Calculated properties

* Cu₂ZnSiS₃Te (space group Amm2), Cm site ordering, fraction of unlike pairs = 42%: GW (G0W0 from PBEsol) theoretical band gap 1.37 eV
* KWOsO₆ (space group P312): r2SCAN (remark: doubtful) average electron effective mass 1.42 m_e